crystal & symmetry & functional & result & observed \\
\hline
La$_2$Pd$_{15}$Ag$_2$ & #166 & DFT (r2SCAN) & mass density 10.53 g/cm3; E$_{compound}$ − E$_{competing}$ phases 15 meV/atom; cohesive energy per atom 4.33 eV per atom; DOS(E$_F$) 0.99 per eV per atom & - \\
LiRh$_2$Si$_2$ & #127 & DFT (PBEsol) & mass density 6.73 g/cm3; E$_{compound}$ − E$_{competing}$ phases -10 meV/atom; DOS(E$_F$) 0.23 per eV per atom & - \\
BiO(NO$_3$) (bismuthyl nitrate) & #39 & r²SCAN+D4 & mass density 5.99 g/cm3; E$_{compound}$ − E$_{competing}$ phases 39 meV/atom & BiO(NO3) (phase not stated): density 4.93 g/cm³ (298 K) \\
MgNi$_3$P$_2$ & #12 & DFT (r2SCAN) & mass density 5.83 g/cm3; E$_{compound}$ − E$_{competing}$ phases -1 meV/atom; cohesive energy per atom 4.35 eV per atom; DOS(E$_F$) 0.43 per eV per atom & - \\